First-principles data

Formula & Case & Functional & Result \\
\hline
reconstructed clean monoclinic HfO$_2$(001) in which each replaced O then gave way to 2 Br, at 0.9 per nm² & recoil ejection of HfBr from the surface, kick along the outward normal to the group HfBr as a whole with ligands that it shared with its neighbours, which has 4 Hf-O and 1 Hf-Br bonds to the surface and whose Hf lies 1.93 Å below the highest atom, 1.06 nm² cell at 0 K, one trajectory after a recoil of 22.05 eV, the departing fragment being the kicked atoms with any ligands that hung on them, less any that have broken away & r2SCAN molecular dynamics & m$_{sph}$ of the departing fragment at t = 118.91 fs 0.00 μ_B; m$_{sph}$ of the departing fragment at t = 142.34 fs 0.00 μ_B; m$_{sph}$ of the departing fragment at t = 175.34 fs 0.00 μ_B; m$_{sph}$ of the departing fragment at t = 211.34 fs 0.00 μ_B; m$_{sph}$ of the departing fragment at t = 250.34 fs 0.03 μ_B \\
Si(100)-(2×1):H surface (one H per dimer atom) after substitution of I for H at 1.7 sites/nm² & recoil ejection of SiI from the surface, kick along the outward normal to the group SiI as a whole, which has 3 Si-Si bonds to the surface and whose Si lies 2.28 Å below the highest atom, 1.18 nm² cell at 0 K, one trajectory after a recoil of 31.24 eV, the departing fragment being the kicked atoms with any ligands that hung on them, less any that have broken away & r2SCAN molecular dynamics & m$_{sph}$ of the departing fragment at t = 8.52 fs 0.00 μ_B; m$_{sph}$ of the departing fragment at t = 17.23 fs 0.00 μ_B; m$_{sph}$ of the departing fragment at t = 26.05 fs 0.00 μ_B; m$_{sph}$ of the departing fragment at t = 34.98 fs 0.00 μ_B; m$_{sph}$ of the departing fragment at t = 44.05 fs 0.00 μ_B; m$_{sph}$ of the departing fragment at t = 53.26 fs 0.00 μ_B \\